r2SCAN+rVV10 run on clean Cu(111) surface, I atom (bonded to 3 Cu of the surface; one of 3 alike) of reacted GaI3 (split into GaI (on Cu) and 2 × I (on Cu)), coverage 1.14 per nm² (remark: other products may be lower) finished: shortest bond length I-Cu (to the surface) = 2.65 Å, longest bond length I-Cu (to the surface) = 2.68 Å, height above the adsorbate-free surface's top heavy atom = 2.3 Å
r²SCAN run on NiSi (Pnma, no. 62), unsupported (010) film with a thickness of 1.17 nm, made, 7 atomic layers, with 3.5 Cl atoms/nm² adsorbed in an ordered layer on the top face (remark: not checked against measurements) finished: adsorption energy per Cl atom (against ½ Cl2, negative if bound, without zero-point energy) = -2.28 eV